Computed values

| crystal | system | method | result |
|---|---|---|---|
| sixth transition state in the aqueous cleavage of the Ge-O bond of GeF3-OSi(OH)3 (a cluster model of a silicate of Ge) by OH⁻ | 3 further explicit waters, etchant at 1 mol/L, associative path; at this point: Ge-O breaks | B3LYP-D4/C-PCM | distance between the central Ge and the leaving O 2.788 Å; magnitude of the imaginary wavenumber 56 cm⁻¹ |
| the third intermediate in the aqueous cleavage of the Ge-O bond of Ge(OH)3-OSiH3 (a cluster model of SiGe's oxide) by water | 6 further explicit waters, in pure water, associative path; at this point: adduct | B3LYP-D4/C-PCM | distance between the central Ge and the leaving O 2.067 Å |
| the first transition state in the aqueous cleavage of the Ge-O bond of Ge(GeH3)3-OGeH3 (a cluster model of germanium's native oxide) by H3PO4 | 3 further explicit waters, etchant at 1 mol/L, associative path; at this point: Ge-O forms | B3LYP-D4/C-PCM | distance between the central Ge and the leaving O 1.968 Å; magnitude of the imaginary wavenumber 31 cm⁻¹; d(Ge–O) of the forming bond 3.233 Å; angle between the incoming and leaving groups at the reaction center 153 deg |
| fourth intermediate in the aqueous cleavage of the Ge-O bond of Ge(OH)3-OGe(OH)3 (a cluster model of GeO2) by oxalic acid | 3 further explicit waters, etchant at 1 mol/L, associative path; at this point: adduct | B3LYP-D4/C-PCM | distance between the central Ge and the leaving O 1.963 Å |
| intermediate in the aqueous cleavage of the Ge-O bond of Ge(GeH3)3-OGeH3 (a cluster model of germanium's native oxide) by HF2⁻ | 3 further explicit waters, etchant at 1 mol/L, associative path; at this point: adduct | B3LYP-D4/C-PCM | distance between the central Ge and the leaving O 1.970 Å; germanium–fluorine distance in the new bond 2.373 Å; ∠(new bond, bond to LG) 178 deg |
| the second intermediate in the aqueous cleavage of the Ge-O bond of GeF3-OSi(OH)3 (a cluster model of a silicate of Ge) by water | 3 further explicit waters, in pure water, associative path; at this point: adduct | B3LYP-D4/C-PCM | distance between the central Ge and the leaving O 1.814 Å |
| fifth transition state in the aqueous cleavage of the Ge-O bond of Ge(OH)F2-OSiH3 (a cluster model of SiGe's oxide) by F⁻ | 3 further explicit waters, etchant at 1 mol/L, associative path; at this point: Ge-O breaks | B3LYP-D4/C-PCM | distance between the central Ge and the leaving O 2.776 Å; magnitude of the imaginary wavenumber 71 cm⁻¹ |
| second transition state in the aqueous cleavage of the Ge-O bond of Ge(OH)3-OSiH3 (a cluster model of SiGe's oxide) by OH⁻ | 4 further explicit waters, etchant at 1 mol/L, associative path; at this point: H transfer | B3LYP-D4/C-PCM | distance between the central Ge and the leaving O 1.845 Å; magnitude of the imaginary wavenumber 175 cm⁻¹ |